Relaxed structures from a DFT study of an As vacancy near the interface of HfO2 on GaAs(110)

They can include metastable forms and reference structures, such as a clean host or a free molecule. Learned potentials proposed many of the starting structures, and made any amorphous part.

A periodic cell (As47Ga48H4Hf39O78, charge +2, net moment 1 μB), relaxed in r2SCAN:
216
Lattice="11.3358 0 0 0 12.0234 0 -0.0142 0.5917 27.5038" pbc="T T T"
As 7.05 0.105 -0.001
Ga 8.201 2.263 0.096
As 1.251 0.106 0.301
As 6.9 4.37 0.286
Ga 2.839 2.037 0.432
As 1.339 4.033 0.447
Ga 8.695 10.365 0.482
Ga 8.509 6.155 0.634
Ga 2.66 10.151 0.571
As 1.293 8.081 0.72
As 7.341 8.309 0.656
Ga 2.629 6.027 0.797
Ga 5.855 0.175 2.196
As 9.821 2.173 2.201
Ga 0.03 0.221 2.403
As 4.304 2.115 2.422
Ga 5.668 4.164 2.408
As 4.316 10.238 2.373
Ga 11.321 4.074 2.465
As 4.326 6.205 2.506
Ga 5.709 8.232 2.505
As 9.961 6.132 2.57
As 9.968 10.249 2.559
Ga 11.264 8.19 2.699
Ga 8.53 2.149 4.307
As 1.444 0.208 4.435
As 7.089 0.17 4.354
Ga 2.933 2.15 4.449
As 1.474 4.15 4.43
As 7.085 4.15 4.425
Ga 2.888 10.228 4.407
Ga 8.488 6.146 4.511
Ga 2.872 6.175 4.489
As 7.113 8.194 4.506
Ga 8.511 10.209 4.507
As 1.479 8.207 4.561
Ga 5.708 0.162 6.377
As 9.94 2.182 6.353
Ga 0.045 4.166 6.421
Ga 5.695 4.157 6.446
As 4.27 10.203 6.443
Ga 0.039 0.178 6.457
As 4.285 2.163 6.489
As 4.284 6.184 6.502
As 9.95 6.178 6.478
Ga 0.035 8.183 6.534
Ga 5.697 8.189 6.493
As 9.959 10.199 6.494
Ga 8.541 2.17 8.372
As 1.466 4.181 8.424
As 7.147 12.175 8.364
Ga 2.855 2.154 8.488
As 7.107 4.175 8.452
Ga 2.867 6.186 8.511
Ga 8.544 6.163 8.482
As 1.442 8.194 8.533
As 7.125 8.193 8.493
Ga 2.855 10.202 8.461
Ga 8.574 10.175 8.512
As 1.419 12.201 8.502
Ga 5.71 12.194 10.326
As 9.988 2.195 10.373
Ga 5.606 4.169 10.403
As 4.26 2.134 10.494
Ga 0.158 4.136 10.476
As 9.987 6.136 10.473
As 4.271 6.22 10.528
Ga 5.661 8.239 10.459
As 4.212 10.225 10.488
As 9.981 10.187 10.548
Ga 0.038 8.144 10.551
Ga 0.052 12.206 10.566
Ga 8.529 2.245 12.311
As 7.182 12.229 12.294
As 1.701 4.004 12.427
As 7.082 4.196 12.356
Ga 8.438 6.253 12.363
As 7.034 8.254 12.464
Ga 2.687 10.159 12.481
Ga 8.535 10.173 12.535
Ga 2.97 6.101 12.641
As 1.435 8.067 12.581
As 1.401 12.224 12.666
Ga 3.267 1.874 12.795
Ga 5.368 12.188 13.861
Ga 0.089 4.535 14.137
As 10.064 2.376 14.229
Ga 6.01 4.692 14.441
As 9.699 6.224 14.421
Ga 11.158 8.208 14.429
Ga 5.684 8.355 14.52
As 4.043 10.211 14.454
Ga 11.119 12.234 14.619
As 9.771 10.213 14.682
As 4.294 6.28 14.775
H 9.023 2.42 15.33
O 1.248 5.213 15.379
O 6.25 11.875 15.567
H 6.61 8.583 15.756
O 7.057 4.201 15.9
O 0.381 8.074 16.322
O 0.042 0.736 16.497
Hf 4.355 11.895 16.678
Hf 8.368 5.686 16.794
Hf 1.497 6.307 16.89
O 8.658 7.897 17.221
O 3.038 1.283 17.264
Hf 10.221 9.1 17.347
Hf 7.23 11.707 17.322
O 9.002 3.853 17.359
O 6.529 6.314 17.43
O 5.798 1.252 17.506
O 2.722 10.796 17.537
O 8.473 1.361 17.575
Hf 10.359 2.375 17.639
Hf 6.887 2.927 17.601
O 3.195 7.512 17.623
O 2.834 4.959 17.746
O 5.042 3.827 17.757
O 5.366 10.531 17.786
O 8.943 10.697 17.767
O 0.087 5.511 17.971
Hf 4.615 5.964 17.995
Hf 1.264 12.234 18.025
O 1.05 2.492 18.177
Hf 3.174 3.042 18.361
Hf 3.68 9.294 18.506
O 0.018 10.455 18.684
O 8.684 6 18.801
Hf 7.387 7.61 18.953
O 10.652 7.946 19.043
O 10.762 0.957 19.096
O 5.253 7.791 19.217
O 7.235 11.814 19.415
O 7.122 3.237 19.629
Hf 9.311 11.679 19.595
O 10.399 3.483 19.673
Hf 10.526 5.938 19.657
O 1.935 0.723 19.929
O 4.924 5.242 19.947
O 2.133 9.083 19.865
O 7.719 9.321 19.877
O 4.316 2.17 19.996
O 2.219 3.764 20.043
O 4.188 10.38 20.222
Hf 0.695 2.428 20.437
Hf 0.147 9.165 20.386
Hf 6.267 10.509 20.617
O 7.22 6.863 20.84
O 8.909 1.253 20.948
Hf 8.747 3.402 20.92
Hf 5.505 3.459 20.957
O 0.658 6.397 21.027
O 10.122 10.619 21.096
Hf 3.474 0.602 21.223
O 9.389 5.291 21.233
Hf 5.23 6.784 21.279
O 3.265 7.075 21.436
Hf 2.239 5.171 21.558
O 5.418 12.139 21.57
O 10.034 8.05 21.679
Hf 3.114 9.174 21.753
O 5.279 8.827 21.865
O 0.151 1.281 22.072
O 0.861 3.705 22.112
O 7.194 4.35 22.1
O 4.099 4.314 22.223
O 1.127 8.925 22.238
O 7.516 10.869 22.308
O 2.883 1.889 22.557
Hf 8.159 6.269 22.582
O 3.044 11.081 22.559
O 5.909 2.329 22.695
Hf 9.175 9.581 22.74
Hf 9.647 0.892 22.847
O 9.296 2.988 22.835
Hf 0.186 7.256 23.072
O 5.852 6.508 23.189
O 7.727 8.275 23.341
O 1.757 5.894 23.379
Hf 6.237 12.284 23.381
O 9.976 6.059 23.616
Hf 0.922 2.422 23.746
O 10.007 11.146 23.8
Hf 5.788 8.66 23.907
O 3.518 8.824 23.928
O 7.889 1.139 24.033
Hf 4.207 3.056 23.951
Hf 7.58 3.187 24.005
O 10.239 8.604 24.184
O 5.518 10.616 24.279
O 4.572 0.971 24.476
O 7.793 5.329 24.478
O 10.688 1.452 24.601
Hf 3.396 11.402 24.555
O 1.699 12.458 24.656
O 2.409 3.22 24.829
O 3.988 5.051 24.778
O 0.164 4.229 24.904
O 5.901 3.538 25.009
Hf 5.798 5.693 25.2
O 0.875 7.284 25.169
Hf 2.017 5.257 25.29
O 0.952 9.882 25.328
Hf 9.795 5.094 25.376
Hf 11.285 11.676 25.39
O 5.666 7.635 25.562
Hf 2.548 8.545 25.662
O 8.796 3.37 25.776
Hf 10.726 8.579 26.086
O 3.412 10.322 26.305
O 3.104 6.774 26.422
O 9.737 6.784 26.573
O 10.005 10.435 26.605
H 3.886 2.615 26.788
H 6.424 8.852 26.965

A periodic cell (As47Ga48H4Hf39O78, charge +2, net moment 1 μB), relaxed in r2SCAN:
216
Lattice="11.3358 0 0 0 12.0234 0 -0.0142 0.5917 27.5038" pbc="T T T"
Ga 8.206 2.268 0.128
As 1.244 0.116 0.306
As 6.898 4.373 0.297
Ga 2.822 2.06 0.435
As 1.303 4.048 0.433
Ga 8.683 10.384 0.488
Ga 8.489 6.176 0.633
Ga 2.656 10.165 0.582
As 1.294 8.087 0.724
As 7.327 8.331 0.655
Ga 2.617 6.028 0.807
Ga 5.833 0.198 2.196
As 9.807 2.185 2.208
Ga 0.008 0.239 2.404
As 4.287 2.13 2.415
Ga 5.647 4.182 2.416
As 4.302 10.253 2.379
Ga 11.291 4.099 2.462
As 4.312 6.215 2.505
Ga 5.687 8.25 2.502
As 9.939 6.154 2.564
As 9.953 10.262 2.557
Ga 11.242 8.212 2.696
Ga 8.5 2.169 4.308
As 1.422 0.226 4.429
As 7.067 0.183 4.35
Ga 2.903 2.174 4.437
As 1.452 4.167 4.41
As 7.071 4.162 4.421
Ga 2.853 10.254 4.4
Ga 2.842 6.199 4.48
Ga 8.458 6.171 4.5
As 7.091 8.21 4.498
Ga 8.482 10.235 4.497
As 1.458 8.221 4.552
As 9.915 2.197 6.348
Ga 0.006 0.206 6.444
Ga 5.67 0.19 6.36
Ga 0.011 4.19 6.39
Ga 5.666 4.185 6.429
As 4.24 10.226 6.432
As 4.261 2.185 6.47
As 4.265 6.197 6.481
As 9.926 6.197 6.462
Ga 0.002 8.211 6.517
Ga 5.652 8.221 6.468
As 9.935 10.217 6.48
Ga 8.495 2.199 8.351
As 1.435 4.203 8.389
As 7.082 4.201 8.438
Ga 8.492 6.212 8.443
Ga 2.817 10.233 8.435
As 7.102 12.202 8.359
As 1.395 0.201 8.492
Ga 2.823 2.186 8.454
Ga 2.843 6.208 8.475
As 1.433 8.203 8.506
As 7.082 8.226 8.466
Ga 8.529 10.208 8.478
Ga 5.649 12.217 10.31
As 9.946 2.212 10.353
Ga 0.036 4.213 10.366
Ga 5.591 4.205 10.384
As 9.919 6.2 10.438
Ga 5.644 8.258 10.44
As 4.229 2.176 10.481
As 4.252 6.241 10.501
Ga 0.044 8.162 10.516
As 4.192 10.238 10.467
As 9.992 10.182 10.487
Ga 0.016 12.233 10.539
As 7.268 12.223 12.192
Ga 8.553 2.303 12.329
As 1.516 4.193 12.325
As 7.055 4.204 12.36
Ga 8.413 6.265 12.356
Ga 2.687 10.23 12.437
As 7.014 8.268 12.46
Ga 8.608 10.138 12.479
Ga 2.915 2.16 12.588
Ga 2.948 6.174 12.591
As 1.422 8.136 12.575
As 1.351 12.26 12.663
Ga 5.838 11.517 13.886
Ga 0.019 4.574 14.155
As 10.06 2.393 14.257
As 9.66 6.272 14.43
Ga 11.157 8.23 14.438
Ga 5.999 4.679 14.454
Ga 5.658 8.259 14.525
As 3.995 10.187 14.479
Ga 11.105 12.242 14.645
As 9.75 10.226 14.695
As 4.242 6.24 14.757
H 9 2.448 15.336
O 1.232 5.182 15.379
O 6.372 11.725 15.625
H 6.559 8.562 15.761
O 7.065 4.202 15.907
O 0.402 8.059 16.325
O 0.069 0.726 16.517
Hf 4.41 11.855 16.716
Hf 8.379 5.686 16.806
Hf 1.524 6.279 16.886
O 8.674 7.901 17.243
O 3.091 1.25 17.281
O 9.019 3.844 17.36
O 6.542 6.311 17.438
Hf 10.259 9.079 17.374
Hf 7.302 11.683 17.411
O 5.852 1.232 17.453
O 2.772 10.77 17.548
O 8.518 1.352 17.623
Hf 6.923 2.921 17.61
O 3.217 7.489 17.64
Hf 10.394 2.376 17.672
O 2.865 4.933 17.737
O 5.075 3.807 17.773
O 9.007 10.69 17.821
O 5.405 10.519 17.852
O 0.119 5.498 17.983
Hf 4.637 5.945 18.025
Hf 1.3 12.212 18.04
O 1.091 2.476 18.184
Hf 3.204 3.02 18.375
Hf 3.707 9.261 18.548
O 0.082 10.435 18.701
O 8.708 5.991 18.808
Hf 7.403 7.597 18.977
O 10.81 0.947 19.121
O 10.676 7.933 19.057
O 5.27 7.777 19.236
O 7.276 11.808 19.469
O 7.154 3.223 19.641
O 10.429 3.468 19.681
Hf 10.553 5.925 19.669
Hf 9.362 11.684 19.651
O 1.972 0.71 19.938
O 2.165 9.054 19.889
O 7.733 9.309 19.89
O 4.353 2.149 20
O 4.958 5.229 19.956
O 2.255 3.754 20.054
O 4.207 10.364 20.259
Hf 0.183 9.141 20.41
Hf 0.733 2.414 20.458
Hf 6.288 10.486 20.656
Hf 8.775 3.399 20.944
O 7.241 6.85 20.859
O 8.946 1.249 20.974
Hf 5.535 3.44 20.972
O 0.686 6.396 21.029
O 10.166 10.601 21.121
Hf 3.503 0.587 21.243
O 9.418 5.285 21.245
Hf 5.254 6.753 21.316
O 3.292 7.062 21.452
Hf 2.26 5.166 21.572
O 5.445 12.127 21.593
O 10.058 8.039 21.696
Hf 3.144 9.161 21.789
O 5.31 8.806 21.887
O 0.176 1.276 22.089
O 0.881 3.701 22.117
O 7.221 4.343 22.113
O 4.135 4.324 22.228
O 1.155 8.912 22.259
O 7.54 10.856 22.332
O 2.909 1.893 22.555
Hf 8.184 6.264 22.607
O 3.062 11.075 22.581
O 5.931 2.322 22.705
Hf 9.204 9.571 22.766
Hf 9.673 0.891 22.883
O 9.322 2.988 22.855
Hf 0.206 7.248 23.098
O 5.885 6.498 23.215
O 1.778 5.887 23.39
O 7.753 8.265 23.362
Hf 6.258 12.28 23.408
O 9.998 6.049 23.635
Hf 0.939 2.426 23.765
O 10.024 11.142 23.82
Hf 5.812 8.651 23.934
O 3.542 8.809 23.946
Hf 4.232 3.058 23.961
Hf 7.611 3.186 24.036
O 7.911 1.136 24.052
O 10.268 8.599 24.198
O 5.535 10.61 24.295
O 4.59 0.972 24.487
O 7.818 5.325 24.5
O 10.707 1.452 24.62
Hf 3.41 11.405 24.578
O 1.719 12.466 24.669
O 2.432 3.221 24.829
O 4.013 5.048 24.793
O 0.185 4.218 24.901
O 5.923 3.529 25.021
Hf 5.822 5.682 25.236
O 0.892 7.278 25.181
Hf 2.039 5.256 25.306
O 0.969 9.886 25.336
Hf 9.825 5.089 25.406
Hf 11.307 11.674 25.418
O 5.685 7.625 25.583
Hf 2.561 8.544 25.685
O 8.82 3.37 25.795
Hf 10.737 8.582 26.113
O 3.427 10.324 26.319
O 3.12 6.771 26.433
O 9.739 6.796 26.579
O 10.014 10.435 26.614
H 3.87 2.639 26.791
H 6.406 8.903 26.969
As 7.024 0.711 27.499

A periodic cell (As47Ga48H4Hf39O78, charge +3), relaxed in r2SCAN:
216
Lattice="11.3358 0 0 0 12.0234 0 -0.0142 0.5917 27.5038" pbc="T T T"
Ga 8.196 2.263 0.127
As 1.237 0.114 0.304
As 6.892 4.367 0.3
Ga 2.811 2.057 0.429
As 1.293 4.045 0.431
Ga 8.672 10.382 0.479
Ga 8.477 6.176 0.626
As 7.317 8.331 0.648
Ga 2.647 10.162 0.58
As 1.29 8.084 0.727
Ga 2.608 6.023 0.806
Ga 5.821 0.196 2.184
As 9.797 2.182 2.201
Ga 11.329 0.238 2.392
As 4.278 2.129 2.407
Ga 5.635 4.181 2.409
As 4.294 10.253 2.374
Ga 11.276 4.099 2.451
As 4.304 6.214 2.499
Ga 5.676 8.25 2.49
As 9.942 10.262 2.547
As 9.928 6.154 2.557
Ga 11.229 8.211 2.687
As 7.056 0.183 4.34
Ga 8.486 2.168 4.292
As 1.411 0.227 4.414
Ga 2.886 2.176 4.414
As 1.44 4.169 4.396
As 7.062 4.162 4.412
Ga 2.839 10.254 4.383
Ga 2.828 6.201 4.462
Ga 8.445 6.172 4.485
As 1.447 8.223 4.542
As 7.08 8.211 4.487
Ga 8.468 10.235 4.479
Ga 5.659 0.188 6.343
As 9.901 2.199 6.333
Ga 11.325 0.208 6.416
As 4.258 2.189 6.442
Ga 5.656 4.194 6.411
Ga 11.33 4.193 6.363
As 9.913 6.2 6.447
Ga 5.638 8.225 6.446
As 4.228 10.227 6.414
As 4.255 6.201 6.462
Ga 11.323 8.213 6.497
As 9.924 10.22 6.462
As 7.088 0.182 8.349
Ga 8.48 2.201 8.327
Ga 2.802 2.19 8.393
As 1.421 4.212 8.365
As 7.07 4.204 8.424
Ga 2.831 6.216 8.442
Ga 8.474 6.221 8.415
As 7.07 8.234 8.445
Ga 2.805 10.231 8.406
Ga 8.518 10.211 8.449
As 1.385 0.201 8.466
As 1.421 8.205 8.489
As 9.927 2.215 10.333
Ga 11.315 4.24 10.305
Ga 5.657 12.177 10.311
As 4.262 2.182 10.422
Ga 5.597 4.252 10.377
As 9.888 6.224 10.419
Ga 5.655 8.265 10.426
As 4.182 10.229 10.443
As 4.243 6.262 10.472
Ga 0.049 8.162 10.502
As 9.979 10.169 10.464
Ga 11.312 12.22 10.483
Ga 2.51 2.163 12.062
As 7.267 12.22 12.196
Ga 8.545 2.307 12.314
As 1.448 4.293 12.293
As 7.045 4.205 12.359
Ga 8.407 6.271 12.352
Ga 2.712 10.217 12.418
As 7.01 8.277 12.457
Ga 8.621 10.137 12.468
Ga 2.988 6.215 12.572
As 1.417 8.141 12.571
As 1.293 12.21 12.658
Ga 5.895 11.434 13.904
As 10.041 2.406 14.247
Ga 11.321 4.574 14.184
As 9.645 6.287 14.43
Ga 11.165 8.228 14.45
Ga 6.044 4.736 14.467
Ga 5.65 8.263 14.527
As 3.983 10.202 14.481
As 4.238 6.242 14.746
As 9.748 10.221 14.688
Ga 11.054 12.26 14.693
H 8.99 2.511 15.327
O 1.24 5.189 15.357
O 6.381 11.691 15.64
H 6.547 8.558 15.766
O 7.081 4.211 15.907
O 0.404 8.054 16.323
O 0.068 0.729 16.526
Hf 4.422 11.836 16.747
Hf 8.388 5.696 16.827
Hf 1.526 6.265 16.89
O 8.678 7.898 17.25
O 3.099 1.241 17.276
O 5.861 1.228 17.447
O 9.02 3.844 17.372
O 6.543 6.306 17.442
Hf 10.269 9.07 17.395
Hf 7.32 11.682 17.43
O 8.525 1.354 17.622
Hf 6.93 2.921 17.62
O 3.215 7.473 17.644
O 2.781 10.76 17.562
Hf 10.4 2.385 17.708
O 2.868 4.92 17.726
O 5.08 3.802 17.769
O 9.024 10.689 17.826
O 5.415 10.509 17.88
O 0.107 5.488 17.969
Hf 4.642 5.933 18.042
Hf 1.303 12.201 18.053
O 1.099 2.467 18.19
Hf 3.208 3.008 18.383
Hf 3.706 9.243 18.567
O 0.096 10.425 18.707
O 8.709 5.993 18.823
Hf 7.4 7.596 18.994
O 10.817 0.937 19.133
O 10.686 7.923 19.061
O 5.27 7.77 19.241
O 7.285 11.805 19.478
O 7.159 3.215 19.645
O 10.436 3.46 19.687
Hf 10.559 5.912 19.677
Hf 9.369 11.677 19.672
O 1.981 0.704 19.939
O 2.17 9.038 19.899
O 7.741 9.309 19.893
O 4.358 2.141 19.998
O 4.965 5.22 19.958
O 2.26 3.751 20.058
O 4.206 10.355 20.272
Hf 0.189 9.126 20.425
Hf 0.744 2.406 20.476
Hf 6.288 10.478 20.664
O 7.24 6.846 20.868
O 8.953 1.242 20.983
Hf 5.538 3.428 20.979
Hf 8.777 3.394 20.958
O 0.691 6.393 21.027
O 10.177 10.59 21.131
O 9.423 5.279 21.249
Hf 3.508 0.576 21.252
Hf 5.254 6.737 21.334
O 3.296 7.054 21.457
Hf 2.262 5.161 21.579
O 5.451 12.122 21.595
O 10.062 8.032 21.701
Hf 3.15 9.152 21.805
O 5.316 8.795 21.893
O 0.179 1.27 22.1
O 0.882 3.697 22.123
O 7.224 4.338 22.116
O 4.144 4.327 22.227
O 1.159 8.903 22.269
O 7.541 10.847 22.336
O 2.912 1.892 22.551
Hf 8.186 6.259 22.618
O 3.064 11.07 22.59
O 5.932 2.317 22.709
Hf 9.206 9.564 22.774
Hf 9.674 0.886 22.897
O 9.323 2.984 22.866
Hf 0.206 7.241 23.108
O 5.891 6.49 23.227
O 1.778 5.882 23.395
O 7.756 8.257 23.369
Hf 6.259 12.274 23.414
O 9.999 6.04 23.641
Hf 0.937 2.423 23.776
O 10.024 11.136 23.827
Hf 5.816 8.646 23.943
Hf 4.233 3.055 23.964
Hf 7.611 3.181 24.047
O 3.546 8.798 23.951
O 7.911 1.13 24.059
O 10.27 8.592 24.203
O 5.534 10.605 24.3
O 4.591 0.97 24.489
O 7.82 5.318 24.508
O 10.706 1.446 24.63
Hf 3.409 11.405 24.586
O 1.718 12.464 24.674
O 2.435 3.216 24.833
O 4.013 5.044 24.794
O 0.186 4.21 24.904
O 5.922 3.523 25.027
Hf 5.82 5.677 25.245
O 0.891 7.271 25.187
Hf 2.04 5.251 25.31
O 0.969 9.88 25.34
Hf 9.827 5.082 25.413
Hf 11.307 11.667 25.424
O 5.683 7.62 25.59
Hf 2.561 8.539 25.688
O 8.82 3.363 25.803
Hf 10.735 8.576 26.119
O 3.425 10.319 26.324
O 3.119 6.765 26.438
O 9.734 6.792 26.583
O 10.01 10.43 26.617
H 3.867 2.634 26.793
H 6.393 8.904 26.965
As 7.012 0.709 27.491

A periodic cell (As47Ga48H4Hf39O78, charge +3), relaxed in r2SCAN:
216
Lattice="11.3358 0 0 0 12.0234 0 -0.0142 0.5917 27.5038" pbc="T T T"
As 7.065 0.118 0.02
Ga 8.228 2.26 0.152
As 1.281 0.123 0.298
As 6.924 4.369 0.297
Ga 2.864 2.069 0.443
As 1.345 4.051 0.445
Ga 8.711 10.388 0.522
Ga 8.512 6.174 0.645
Ga 2.693 10.169 0.576
As 1.337 8.086 0.731
As 7.359 8.335 0.658
Ga 2.664 6.024 0.815
Ga 5.871 0.219 2.227
As 9.852 2.208 2.212
Ga 0.059 0.264 2.41
As 4.328 2.153 2.427
Ga 5.686 4.205 2.43
As 4.34 10.276 2.38
Ga -0.002 4.126 2.474
As 4.358 6.243 2.513
Ga 5.73 8.278 2.516
As 9.978 6.179 2.57
As 10.002 10.291 2.577
Ga 11.287 8.237 2.714
Ga 8.548 2.213 4.315
As 7.118 0.228 4.38
As 1.476 0.272 4.44
As 1.508 4.216 4.417
As 7.122 4.21 4.426
Ga 2.908 10.3 4.413
Ga 2.955 2.221 4.455
Ga 8.51 6.22 4.518
Ga 2.899 6.25 4.498
As 7.146 8.26 4.508
Ga 8.537 10.283 4.526
As 1.511 8.27 4.569
As 9.979 2.264 6.342
Ga 5.732 0.256 6.402
Ga 0.071 4.261 6.395
Ga 5.728 4.262 6.439
As 4.305 10.289 6.447
Ga 0.063 0.272 6.459
As 4.327 2.255 6.489
As 4.328 6.278 6.502
As 9.991 6.269 6.476
Ga 0.065 8.283 6.545
Ga 5.73 8.292 6.49
As 9.994 10.285 6.512
Ga 8.577 2.293 8.348
As 7.186 0.269 8.406
As 1.519 4.302 8.378
As 7.166 4.298 8.43
Ga 2.887 10.318 8.449
As 1.464 0.28 8.509
Ga 2.879 2.268 8.46
Ga 2.91 6.312 8.501
Ga 8.586 6.305 8.474
As 7.167 8.317 8.497
Ga 8.617 10.304 8.531
As 1.484 8.304 8.553
As 10.073 2.331 10.316
Ga 5.747 0.29 10.368
Ga 0.146 4.327 10.357
Ga 5.695 4.308 10.378
Ga 5.695 8.338 10.446
As 4.32 2.28 10.467
As 4.31 6.325 10.533
As 10.018 6.31 10.487
As 4.273 10.34 10.48
Ga 0.13 0.342 10.584
Ga 0.114 8.314 10.592
As 10.041 10.34 10.59
Ga 8.628 2.427 12.222
As 7.317 0.378 12.339
As 1.607 4.333 12.349
As 7.116 4.294 12.351
Ga 8.46 6.324 12.37
As 7.091 8.348 12.451
Ga 2.81 10.41 12.476
Ga 3.082 2.381 12.591
Ga 8.591 10.262 12.568
As 1.495 0.417 12.744
Ga 3.031 6.311 12.658
As 1.532 8.295 12.667
Ga 5.454 0.743 13.751
O 4.63 2.425 13.935
Ga 0.04 4.566 14.148
As 10.092 2.416 14.211
Ga 5.715 4.182 14.332
As 9.692 6.276 14.445
As 4.393 10.607 14.36
Ga 5.818 8.262 14.514
Ga 11.178 8.251 14.461
As 9.781 10.269 14.739
Ga 11.14 12.284 14.653
As 4.363 6.217 14.765
H 9.01 2.503 15.266
O 1.261 5.13 15.382
O 6.951 4.003 15.822
H 6.582 8.677 15.817
O 0.368 8.021 16.365
O -0.009 0.703 16.561
Hf 8.296 5.573 16.736
Hf 4.19 11.785 16.676
O 5.953 0.961 16.791
Hf 1.458 6.226 16.889
O 8.612 7.831 17.217
O 2.982 1.196 17.284
O 8.9 3.724 17.309
O 6.491 6.214 17.35
Hf 10.188 9.005 17.375
Hf 6.878 2.774 17.464
O 3.144 7.409 17.601
O 2.675 10.679 17.551
Hf 7.19 11.487 17.576
O 8.442 1.229 17.701
Hf 10.31 2.291 17.688
O 5.019 3.591 17.721
O 2.82 4.864 17.724
O 5.352 10.465 17.667
O 8.956 10.629 17.849
Hf 4.585 5.871 17.936
O 0.054 5.411 17.968
Hf 1.199 12.134 18.087
O 1.01 2.421 18.221
Hf 3.113 2.966 18.366
Hf 3.63 9.144 18.536
O 8.638 5.886 18.742
O 0.02 10.378 18.721
Hf 7.312 7.486 18.925
O 5.193 7.669 19.141
O 10.582 7.873 19.068
O 10.761 0.881 19.162
O 7.147 11.759 19.48
O 7.106 3.106 19.573
Hf 10.481 5.863 19.64
O 10.354 3.404 19.669
O 7.577 9.264 19.738
Hf 9.31 11.65 19.679
O 4.31 2.044 19.936
O 4.982 5.138 19.852
O 2.109 8.974 19.869
O 1.916 0.647 19.952
O 2.221 3.696 20.066
O 4.202 10.241 20.208
Hf 0.123 9.066 20.417
Hf 0.677 2.376 20.467
O 7.17 6.822 20.842
Hf 6.225 10.326 20.757
Hf 5.505 3.356 20.873
Hf 8.695 3.351 20.916
O 8.871 1.178 20.987
O 0.63 6.36 20.995
O 10.102 10.534 21.124
Hf 3.456 0.555 21.243
O 9.354 5.242 21.215
Hf 5.194 6.566 21.335
O 3.26 7.002 21.396
Hf 2.183 5.134 21.556
O 5.394 12.041 21.569
O 10.011 8 21.724
Hf 3.112 9.086 21.776
O 5.28 8.7 21.872
O 0.131 1.242 22.097
O 0.81 3.674 22.112
O 7.155 4.314 22.059
O 4.154 4.38 22.142
O 1.124 8.855 22.246
O 7.504 10.777 22.342
O 2.88 1.906 22.506
O 3.024 11.018 22.547
O 5.872 2.28 22.645
Hf 8.145 6.233 22.589
O 9.267 2.953 22.826
Hf 9.188 9.53 22.816
Hf 9.637 0.862 22.902
Hf 0.173 7.211 23.122
O 5.863 6.454 23.231
O 1.741 5.851 23.378
O 7.726 8.223 23.366
Hf 6.203 12.259 23.384
O 9.965 6.005 23.619
Hf 0.897 2.412 23.773
O 10.001 11.118 23.839
Hf 4.21 3.063 23.898
Hf 5.776 8.598 23.932
O 3.515 8.737 23.921
O 7.861 1.103 24.039
Hf 7.592 3.157 24.041
O 10.259 8.561 24.232
O 5.478 10.573 24.243
O 4.543 0.951 24.441
O 7.788 5.292 24.481
O 10.67 1.434 24.63
Hf 3.369 11.377 24.553
O 1.689 12.46 24.631
O 3.993 5.031 24.75
O 2.419 3.203 24.794
O 0.162 4.199 24.919
O 5.886 3.494 24.987
Hf 5.798 5.649 25.25
O 0.895 7.254 25.184
Hf 2.029 5.233 25.311
O 0.973 9.874 25.325
Hf 9.793 5.071 25.403
Hf 11.301 11.658 25.43
O 5.676 7.595 25.589
Hf 2.564 8.517 25.692
O 8.796 3.343 25.773
Hf 10.752 8.566 26.147
O 3.436 10.307 26.292
O 3.137 6.741 26.421
O 9.751 6.775 26.58
O 10.038 10.421 26.636
H 3.894 2.668 26.782
H 6.44 8.932 26.97
